Calculated properties

1. protonolysis reaction In(CH3)3(g) + HBr(g) → In(CH3)2Br(g) + CH4(g): PBE0-D3(BJ)//ωB97X-D3(BJ) (remark: the same calculation in ωB97M-V missed its lab check on activation energies) 298 K activation enthalpy for the singlet channel measured from the separated-reactant asymptote -7.3 kJ mol⁻¹
2. O-transfer channel of the gas-phase CuI + N2O reaction leading to CuOI + N2: PW6B95-D3(BJ)//ωB97X-D3(BJ) (remark: the same calculation in ωB97M-V missed its lab check on activation energies; spin-contaminated; a lower saddle may exist; a far lower saddle may exist) 298 K activation enthalpy for the singlet channel measured from the separated-reactant asymptote 116.0 kJ mol⁻¹
3. protonolysis reaction Al(CH3)2Cl(g) + HBr(g) → Al(CH3)BrCl(g) + CH4(g): PW6B95-D3(BJ)//ωB97X-D3(BJ) (remark: the same calculation in ωB97M-V missed its lab check on activation energies) 298 K activation enthalpy for the singlet channel measured from the separated-reactant asymptote 2.5 kJ mol⁻¹
4. protonolysis reaction HfCl4(g) + HBr(g) → HfBrCl3(g) + HCl(g): PW6B95-D3(BJ)//ωB97X-D3(BJ) (remark: the same calculation in ωB97M-V missed its lab check on activation energies) 298 K activation enthalpy for the singlet channel measured from the separated-reactant asymptote 20.9 kJ mol⁻¹
5. the gas-phase protolysis Ga(CH3O)(CH3)2 + CH3OH → Ga(CH3O)2(CH3) + CH4: PW6B95-D3(BJ)//ωB97X-D3(BJ) (remark: the same calculation in ωB97M-V missed its lab check on activation energies) 298 K activation enthalpy for the singlet channel measured from the separated-reactant asymptote 51.0 kJ mol⁻¹
6. protonolysis reaction RuCl2(CO)3(g) + CH3OH(g) → Ru(CH3O)Cl(CO)3(g) + HCl(g): PW6B95-D3(BJ)//ωB97X-D3(BJ) (ωB97X-V for some structures) (remark: the same calculation in ωB97M-V missed its lab check on activation energies; the saddle lies below the separated products) 298 K activation enthalpy for the singlet channel measured from the separated-reactant asymptote 26.4 kJ mol⁻¹
7. gas-phase reaction of MoO2I2 with (CH3)2NNH2 giving MoO2(CH3N(CH3)NH)I and HI: ωB97M-V//ωB97X-D3(BJ) (remark: this method missed its lab check on activation energies) 298 K activation enthalpy for the singlet channel measured from the separated-reactant asymptote 1.0 kJ mol⁻¹
8. ligand redistribution AlH(CH3)2(g) + SiH(CH3)3(g) → AlH2(CH3)(g) + Si(CH3)4(g): r²SCAN-D4//ωB97X-D3(BJ) (remark: not checked against measurements) 298 K activation enthalpy for the singlet channel measured from the separated-reactant asymptote 76.7 kJ mol⁻¹
9. gas-phase abstraction Ta((CH3)3CN)(N(CH3)2)3 + OH → Ta(CH3C(CH2)(CH3)N)(N(CH3)2)3 + H2O: r²SCAN-D4//ωB97X-D3(BJ) (remark: the same calculation in ωB97M-V missed its lab check on activation energies) H(TS) − H(separated reactants) at 298 K on the doublet (S = 1/2) surface -38.6 kJ mol⁻¹
10. gas-phase protolysis Rh(EtCp)(CO)2 + CH3CH2OH → Rh(CH3CH2O)(CO)2 + EtCpH, EtCpH: 1-ethylcyclopentadiene: PBE0-D3(BJ)//ωB97X-D3(BJ) (remark: the same calculation in ωB97M-V missed its lab check on activation energies; the saddle lies below the separated products) 298 K activation enthalpy for the singlet channel measured from the separated-reactant asymptote 88.5 kJ mol⁻¹
11. gas-phase reaction W((CH3)3CN)2(N(CH3)2)2 + H2O ⟶ W((CH3)3CNH)((CH3)3CN)(N(CH3)2)2(OH), an addition: r²SCAN-D4//ωB97X-D3(BJ) (remark: not checked against measurements) 298 K activation enthalpy for the singlet channel measured from the separated-reactant asymptote 18.7 kJ mol⁻¹
12. the gas-phase ligand exchange Ti(CH3)2Cp2 + Zn(C2H5)2 → Ti(C2H5)(CH3)Cp2 + Zn(C2H5)(CH3): PBE0-D3(BJ)//ωB97X-D3(BJ) (remark: not checked against measurements) 298 K activation enthalpy for the singlet channel measured from the separated-reactant asymptote 86.4 kJ mol⁻¹
13. ligand redistribution GaH2(C2H5)(g) + SiH4(g) → GaH3(g) + SiH3CH2CH3(g): ωB97M-V//ωB97X-D3(BJ) (remark: not checked against measurements) 298 K activation enthalpy for the singlet channel measured from the separated-reactant asymptote 110.6 kJ mol⁻¹
14. gas-phase reaction MoOCl4 + Si(CH3)(OSiH3)3 → Mo(OSi(OSiH3)3)(CH3)Cl4, second reactant: a molecular model of a methyl; surface modeled: a low-k organosilicate: r²SCAN-D4//ωB97X-D3(BJ) (ωB97X-V for some structures) (remark: not checked against measurements; a lower saddle may exist) 298 K activation enthalpy for the singlet channel measured from the separated-reactant asymptote 195.9 kJ mol⁻¹
15. the gas-phase protolysis SiH2I2 + H2O2 → SiHI2OOH + H2: PBE0-D3(BJ)//ωB97X-D3(BJ) (remark: the same calculation in ωB97M-V missed its lab check on activation energies) 298 K activation enthalpy for the singlet channel measured from the separated-reactant asymptote 120.9 kJ mol⁻¹
16. protonolysis reaction Ti(CH3O)2I2(g) + CH3OH(g) → Ti(CH3O)3I(g) + HI(g): PBE0-D3(BJ)//ωB97X-D3(BJ) (remark: the same calculation in ωB97M-V missed its lab check on activation energies; the saddle lies below the separated products) 298 K activation enthalpy for the singlet channel measured from the separated-reactant asymptote -8.7 kJ mol⁻¹
17. protonolysis reaction MoI4(g) + HCOOH(g) → Mo(HCOO)I3(g) + HI(g): PBE0-D3(BJ)//ωB97X-D3(BJ) (remark: the same calculation in ωB97M-V missed its lab check on activation energies; the saddle lies below the separated products) transition-state enthalpy relative to the separated reactants at 298 K for the triplet pathway 34.5 kJ mol⁻¹
18. gas-phase protolysis Pt(CH3)2(cod) + CH3CH(CH3)OH → Pt(CH3CH(CH3)O)(CH3)(cod) + CH4, cod: 1,5-cyclooctadiene: r²SCAN-D4//ωB97X-D3(BJ) (remark: the same calculation in ωB97M-V missed its lab check on activation energies) 298 K activation enthalpy for the singlet channel measured from the separated-reactant asymptote 102.2 kJ mol⁻¹
19. gas-phase reaction between ZrF4 and SiCl3 yielding ZrF3 and SiCl3F by abstraction: CCSD(T)//ωB97X-D3(BJ) (remark: the same calculation in ωB97M-V missed its lab check on activation energies; its basis overbinds saddles with such heavy atoms, so the barrier is probably too low) H(TS) − H(separated reactants) at 298 K on the doublet (S = 1/2) surface 21.1 kJ mol⁻¹
20. protonolysis reaction Sn(CH3)I3(g) + HI(g) → SnI4(g) + CH4(g): PBE0-D3(BJ)//ωB97X-D3(BJ) (remark: the same calculation in ωB97M-V missed its lab check on activation energies) 298 K activation enthalpy for the singlet channel measured from the separated-reactant asymptote 123.6 kJ mol⁻¹
21. gas-phase silylation ScCp2Cl + SiH4 → Sc(SiH3)CpCl + CpH: PBE0-D3(BJ)//ωB97X-D3(BJ) (remark: not checked against measurements; the saddle lies below the separated products) 298 K activation enthalpy for the singlet channel measured from the separated-reactant asymptote 117.3 kJ mol⁻¹
22. the gas-phase abstraction Rh(EtCp)(CO)2 + O → Rh(cyclo[C(CHCH3)CHCHCHCH])(CO)2 + OH: r²SCAN-D4//ωB97X-D3(BJ) (remark: the same calculation in ωB97M-V missed its lab check on activation energies) transition-state enthalpy relative to the separated reactants at 298 K for the triplet pathway -86.6 kJ mol⁻¹
23. gas-phase reaction between GaF3 and SiCl3 yielding GaF2 and SiCl3F by abstraction: PW6B95-D3(BJ)//ωB97X-D3(BJ) (remark: the same calculation in ωB97M-V missed its lab check on activation energies) H(TS) − H(separated reactants) at 298 K on the doublet (S = 1/2) surface -29.2 kJ mol⁻¹
24. gas-phase abstraction Ru(acac)2(CO)2 + OH → Ru(CH3C(O)CHC(CH2)O)(acac)(CO)2 + H2O, acac: acetylacetonate: ωB97M-V//ωB97X-D3(BJ) (remark: this method missed its lab check on activation energies) H(TS) − H(separated reactants) at 298 K on the doublet (S = 1/2) surface -10.9 kJ mol⁻¹